First-principles data

Compound & Space group & Case & lab value & Method & Remark & Calculated E$_{g}$ [eV] \\
\hline
(10$\bar{1}$0)-oriented trigonal ScZr$_{2}$N$_{3}$ surface & P$\bar{3}$m1, No. 164 & film thickness 11.1 Å & - & hybrid DFT (HSE06) & - & 0.00 \\
Ca8Mg2In & Imm2 & - & - & HSE03 & - & 0.00 \\
(001)-oriented orthorhombic CsHg$_{2}$GaTe$_{4}$ surface & I222, No. 23 & film thickness 9.4 Å & - & hybrid DFT (HSE06) & - & 2.44 \\
WCr3 & Fm-3m & (110) surface, 8.2 Å film & - & DFT (r2SCAN) & - & 0.00 \\
trigonal In$_{2}$PSb & P$\bar{3}$m1, No. 164 & - & - & HISS & - & 0.00 \\
(100)-oriented orthorhombic Li$_{4}$CuNCl$_{2}$ surface & Immm, No. 71 & film thickness 3.6 Å & - & HSEsol & - & 2.97 \\
MgSc2Sn2 & P4/mbm & (100) surface, 3.7 Å film & - & hybrid DFT (HSE06) & - & 0.00 \\
(110)-oriented cubic TiVCoAl surface & F$\bar{4}$3m, No. 216 & film thickness 8.4 Å & - & DFT (r2SCAN) & doubtful & 0.00 \\
orthorhombic CuGe$_{2}$P$_{3}$ & Imm2, No. 44 & - & CuGe2P3 (phase not stated): band gap = 0.9 eV (298 K) & rev-vdW-DF2 & - & 0.00 \\
S$_4$SeSn$_3$Te & - & 2D sheet & - & HSE03 & - & 1.51 \\
(001)-oriented cubic Au$_{12}$Ge surface & Im$\bar{3}$, No. 204 & film thickness 3.8 Å & - & HISS & - & 0.00 \\
Sr2IrZn & R3m & (11-20) surface, 10.8 Å film & - & hybrid DFT (HSE06) & - & 0.00 \\
YIr3B2 & P6/mmm & - & - & BEEF-vdW & - & 0.00 \\
(11$\bar{2}$0)-oriented trigonal AlGeO$_{3}$ surface & P$\bar{3}$1m, No. 162 & film thickness 7.3 Å & - & hybrid DFT (HSE06) & - & 4.06 \\
rhombohedral Co$_{3}$PtPd & R3m, No. 160 & - & - & DFT (r2SCAN) & - & 0.00 \\
tetragonal Pt$_{4}$CuAg & I$\bar{4}$m2, No. 119 & - & - & DFT (PBEsol) & - & 0.00 \\
(001)-oriented monoclinic Ti$_{2}$Nb$_{2}$C$_{3}$ surface & C2/m, No. 12 & film thickness 10.5 Å & - & DFT (r2SCAN) & - & 0.00 \\
tetragonal NiAu & P4/nmm, No. 129 & - & - & DFT (r2SCAN) & - & 0.00 \\
MgZrAg & - & (110)-oriented slab, ~12 Å thick, indexed on the ordered crystal's axes, outermost Ag replaced by Cu & - & hybrid DFT (HSE06) & - & 0.00 \\
monoclinic HfTa$_{2}$Se$_{6}$ & C2/m, No. 12 & 2D sheet, layer count 2 & - & HSE06+D3(BJ) & - & 0.00 \\
(010)-oriented orthorhombic Y$_{2}$BiSbO$_{8}$ surface & Cmmm, No. 65 & film thickness 10.8 Å & - & hybrid DFT (HSE06) & - & 1.94 \\
(11$\bar{2}$0)-oriented hexagonal TiAuAl surface & P$\bar{6}$m2, No. 187 & film thickness 6.5 Å & - & DFT (PBEsol) & - & 0.00 \\
triclinic K$_{2}$Sb$_{2}$STe$_{2}$Se & P1, No. 1 & - & - & hybrid DFT (HSE06) & - & 1.63 \\
monoclinic W$_{4}$SnS$_{10}$ & Cm, No. 8 & 2D sheet, layer count 2 & - & HSE06+D3(BJ) & - & 0.20 \\